Simulation summary

| compound | symmetry | case | functional | remark | result |
|---|---|---|---|---|---|
| Hf2ZrS6 | C2/m | atomically thin sheet, 2-layer-thick film | PBE | - | ionization potential 6.53 eV |
| PdNiGe2 (100) | Pmn2_1 | 7.0 Å thin film | LDA | doubtful: it includes the strain energy of another functional's geometry | surface energy 1.55 J/m² |